{"formula": "AlPd6Nb", "sg": "No. 123", "xc": "r2SCAN", "G [GPa]": 88.2, "modulus of elasticity [GPa]": 230, "Poisson's ratio σ": 0.31, "D_calc [g/cm3]": 10.6, "bulk modulus (K) [GPa]": 198, "universal anisotropy index (5G_V/GR + KV/KR − 6)": 0.41}
{"formula": "ScFe2B2", "sg": "I4/mmm", "xc": "r2SCAN", "site-projected magnetic moment of Sc [μB]": -0.08, "site-projected magnetic moment of Fe [μB]": 1.91, "site-projected magnetic moment of B [μB]": -0.09}
{"formula": "RbCaPuCl6", "sg": "P-31c", "xc": "r²SCAN+U", "NN Ca–Cl separation [Å]": 2.74, "NN Pu–Cl separation [Å]": 2.74, "NN Rb–Cl separation [Å]": 3.32}
{"formula": "Sn2ZnCa", "sg": "No. 123", "xc": "r2SCAN", "formation energy per atom [eV/atom]": -0.28}
{"formula": "GaNi3Sc4", "sg": "No. 166", "xc": "r2SCAN", "⟨V_Bader⟩(Sc) [Å3]": 11.1, "⟨V_Bader⟩(Ni) [Å3]": 21.1, "⟨V_Bader⟩(Ga) [Å3]": 23.0}
{"formula": "C18H10Ca2CuO14", "sg": "No. 2", "xc": "r²SCAN+rVV10", "formation energy per atom [eV/atom]": -0.90}
{"formula": "RuPrO3", "sg": "No. 62", "xc": "r2SCAN", "G [GPa]": 63.7, "modulus of elasticity [GPa]": 173, "Poisson's ratio σ": 0.35, "D_calc [g/cm3]": 7.75, "bulk modulus (K) [GPa]": 194, "universal anisotropy index (5G_V/GR + KV/KR − 6)": 0.86}
{"formula": "Re2BiO6", "sg": "No. 15", "xc": "r2SCAN", "stiffness matrix element C46 [GPa]": -12.1}